{"compound": "(0001)-oriented MgSi2C2 surface", "space_group": "P63/mmc, hexagonal", "method": "r²SCAN", "remark": "may be polar", "surface energy [J m⁻²]": 2.41}
{"compound": "Mn6AlSi", "space_group": "P4/mmm", "system": "(001) surface", "method": "r²SCAN", "surface energy [J m⁻²]": 2.06}
{"compound": "(150)-oriented MnCo3 surface", "space_group": "Cmmm, orthorhombic", "method": "r²SCAN", "surface energy [J m⁻²]": 2.64}
{"compound": "(10-10)-oriented γ-MnS surface", "method": "r²SCAN+rVV10", "surface energy [J m⁻²]": 0.72}